Calculated properties

r2SCAN gives interstitial Fe in HfSiO4 in I41/amd (remark: this charge state isn't settled) a Q_Bader(Fe), q = +4 of 1.86 e and a Q_Bader(Fe), q = +3 of 1.78 e.